Simulation summary

HSE06 predicts that BaNiPb2 (Cmcm) (uniaxial strain ε = +0.5% along [100]) has a V/N of 28 Å^3/atom.